{"formula": "GaMe3 adsorbed on Co(0001), with a full layer of H in fcc hollows", "case": "intact molecule, surface coverage 1.19 nm^-2", "xc": "r²SCAN+rVV10", "remark": "not checked against measurements", "adsorption energy (negative if bound) [eV]": -0.57}
{"formula": "AlH3 on Ru(0001)", "xc": "optB88-vdW//rev-vdW-DF2", "remark": "the same calculation in rev-vdW-DF2 missed its lab check", "adsorption energy (negative if bound) [eV]": -3.53, "formation energy (against Al(s) and H2(g)) [eV]": -2.32}
{"formula": "Br on H-saturated Si(100)-2×1 (one H per dimer atom)", "case": "coverage of 0.85 nm⁻²", "xc": "RPBE-D3//r²SCAN+rVV10", "remark": "not checked against measurements; a bond of the surface opens", "adsorption energy (negative if bound) [eV]": -1.42, "adsorption energy (against half a free Br2 molecule) [eV]": -0.30}
{"formula": "RuCp2 adsorbed on bare monoclinic ZrO2(-111)", "case": "intact molecule, surface coverage 0.75 nm^-2", "xc": "RPA@PBEsol//r²SCAN+rVV10", "remark": "not checked against measurements", "adsorption energy (negative if bound) [eV]": -0.73}